Simulation summary

Compound & Symmetry & System & Method & Result \\
\hline
Hg$_{3}$In$_{3}$As$_{2}$PSe$_{3}$ & Cm & (010)-plane biaxial strain: +1.5% & AM05 & energy relative to the unstrained structure 3.690 meV atom⁻¹; average in-plane stress (tensile positive) 1.389 GPa \\
MgZn$_{5}$O$_{6}$ & P$\bar{3}$m1 & uniaxially strained by +1% along [0001] & r²SCAN+D4 & energy relative to the unstrained structure 0.791 meV atom⁻¹; uniaxial normal stress (compression negative) 2.669 GPa \\
Cs$_{2}$MgI$_{2}$Cl$_{2}$ & I4/mmm & uniaxially strained by -2.25% along [100], zero transverse strain & LDA & energy relative to the unstrained structure 2.408 meV atom⁻¹; uniaxial normal stress (compression negative) -1.040 GPa \\
Hg$_{3}$ZnSTe$_{3}$ & R3m & (11$\bar{2}$0)-plane biaxial strain: +1.2% & LDA & energy relative to the unstrained structure 1.989 meV atom⁻¹; average in-plane stress (tensile positive) 0.884 GPa \\
rock-salt SrSe & Fm$\bar{3}$m & -3.6% (001) biaxial strain, out-of-plane dimension fixed & r²SCAN+D3(BJ) & energy relative to the unstrained structure 38.50 meV atom⁻¹; average in-plane stress (tensile positive) -5.845 GPa \\
B2 TiCo & - & (110)-plane biaxial strain: +1% & MEAM (force field) & energy relative to the unstrained structure 2.803 meV atom⁻¹; average in-plane stress (tensile positive) 3.525 GPa \\
BaAlGaB$_{2}$O$_{7}$ & R3 & uniaxially strained by -1.2% along [11$\bar{2}$0] & r2SCAN & energy relative to the unstrained structure 0.732 meV atom⁻¹; uniaxial normal stress (compression negative) -1.328 GPa \\
gamma-Si$_{3}$N$_{4}$ & - & uniaxially strained by +1.6% along [001] & LAK & energy relative to the unstrained structure 2.958 meV atom⁻¹; uniaxial normal stress (compression negative) 7.206 GPa \\
ordered PbSe$_{0.5}$Te$_{0.5}$ & P4/nmm & (001)-plane biaxial strain: +0.8% & PET-OMat-S (machine-learned potential) & energy relative to the unstrained structure 1.398 meV atom⁻¹; average in-plane stress (tensile positive) 0.831 GPa \\
MgSc$_{2}$Pd$_{3}$ & P4/mmm & uniaxially strained by +1.2% along [110] & PBEsol & energy relative to the unstrained structure 1.027 meV atom⁻¹; uniaxial normal stress (compression negative) 1.570 GPa \\
Rb$_{2}$Ag$_{2}$SeTe & P$\bar{6}$m2 & (10$\bar{1}$0)-plane biaxial strain: -2% & r2SCAN & energy relative to the unstrained structure 4.112 meV atom⁻¹; average in-plane stress (tensile positive) -1.056 GPa \\
NaAgAl2S4 & I-4 & -1% biaxial strain in the (001) plane & N12 & energy relative to the unstrained structure 0.722 meV atom⁻¹; average in-plane stress (tensile positive) -0.488 GPa \\
YSH & P63/mmc & -1% biaxial strain in the (11-20) plane & PBEsol & energy relative to the unstrained structure 2.039 meV atom⁻¹; average in-plane stress (tensile positive) -2.279 GPa \\
Na$_{2}$YBiTe$_{3}$Se & Pm & (010)-plane biaxial strain: -2% & PBEsol & energy relative to the unstrained structure 5.014 meV atom⁻¹; average in-plane stress (tensile positive) -1.387 GPa \\
Mg2SiO4 & P-3m1 & +2.4% uniaxial strain along [1-100], other dimensions held & rigid-ion Morse (force field) & energy relative to the unstrained structure 2.708 meV atom⁻¹; uniaxial normal stress (compression negative) 3.190 GPa \\
HfS$_{2}$ & R$\bar{3}$m & uniaxially strained by -0.5% along [0001] & vdW-DF-C09 & energy relative to the unstrained structure 0.063 meV atom⁻¹; uniaxial normal stress (compression negative) -0.207 GPa \\
α-Bi$_{2}$Te$_{3}$ & - & uniaxially strained by -1.5% along [11$\bar{2}$0] & r²SCAN+D3(BJ) & energy relative to the unstrained structure 1.281 meV atom⁻¹; uniaxial normal stress (compression negative) -0.786 GPa \\
2H-WSe$_{2}$ & - & (0001)-plane biaxial strain: +1.5% & GFN1-xTB (tight binding) & energy relative to the unstrained structure 5.231 meV atom⁻¹; average in-plane stress (tensile positive) 2.894 GPa \\
ordered Si$_{0.5}$Sn$_{0.25}$Ge$_{0.25}$ & Cc & uniaxially strained by +2% along [001] & MS-PBEl & energy relative to the unstrained structure 3.850 meV atom⁻¹; uniaxial normal stress (compression negative) 2.690 GPa \\
Nb$_{2}$IrPt$_{5}$ & I4/mmm & uniaxially strained by -2% along [100] & PET-OMat-S (machine-learned potential) & energy relative to the unstrained structure 5.689 meV atom⁻¹; uniaxial normal stress (compression negative) -6.044 GPa \\
NaAg$_{4}$Br$_{5}$ & I4/mmm & +1.6% (001) biaxial strain, out-of-plane dimension fixed & r2SCAN & energy relative to the unstrained structure 3.237 meV atom⁻¹; average in-plane stress (tensile positive) 1.252 GPa \\
KAgO$_{2}$ & C2/c & (001)-plane biaxial strain: +1% & PBEsol & energy relative to the unstrained structure 0.556 meV atom⁻¹; average in-plane stress (tensile positive) 0.442 GPa \\
zinc-blende HgSe & - & (111)-plane biaxial strain: -2% & PET-OMat-S (machine-learned potential) & energy relative to the unstrained structure 6.142 meV atom⁻¹; average in-plane stress (tensile positive) -1.610 GPa \\
Hf$_{2}$SnSSe$_{5}$ & Cm & uniaxially strained by +3% along [010], zero transverse strain & vdW-DF2 & energy relative to the unstrained structure 6.872 meV atom⁻¹; uniaxial normal stress (compression negative) 2.570 GPa \\
α-Bi$_{2}$SeO$_{5}$ & - & (001)-plane biaxial strain: +4.5% & r²SCAN+rVV10 & energy relative to the unstrained structure 14.49 meV atom⁻¹; average in-plane stress (tensile positive) 2.799 GPa \\
LaY$_{2}$LuO$_{6}$ & P3m1 & (0001)-plane biaxial strain: -1% & MACE-MPA-0 (machine-learned potential) & energy relative to the unstrained structure 2.212 meV atom⁻¹; average in-plane stress (tensile positive) -2.539 GPa \\
TlSiS$_{3}$ & P$\bar{3}$1m & (0001)-plane biaxial strain: +1.5% & vdW-DF3-opt1 & energy relative to the unstrained structure 3.449 meV atom⁻¹; average in-plane stress (tensile positive) 1.694 GPa \\
Cd$_{5}$ZnSeS$_{3}$Te$_{2}$ & Cm & (010)-plane biaxial strain: -3% & Stillinger-Weber (force field) & energy relative to the unstrained structure 17.34 meV atom⁻¹; average in-plane stress (tensile positive) -3.472 GPa \\
MgTiIrGa & F$\bar{4}$3m & uniaxially strained by +2% along [111] & PBEsol & energy relative to the unstrained structure 4.463 meV atom⁻¹; uniaxial normal stress (compression negative) 4.965 GPa \\
SrIn2O4 & Pnma & +2.4% uniaxial strain along [001], other dimensions held & r²SCAN+rVV10 & energy relative to the unstrained structure 5.708 meV atom⁻¹; uniaxial normal stress (compression negative) 5.708 GPa \\
α-PbO$_{2}$ & Pbcn & uniaxially strained by -1% along [100] & SCAN & energy relative to the unstrained structure 0.361 meV atom⁻¹; uniaxial normal stress (compression negative) -0.850 GPa \\
Mg$_{2}$Cd$_{2}$HgTe$_{5}$ & Imm2 & (100)-plane biaxial strain: +1.6% & MACE-MPA-0 (machine-learned potential) & energy relative to the unstrained structure 3.351 meV atom⁻¹; average in-plane stress (tensile positive) 0.935 GPa \\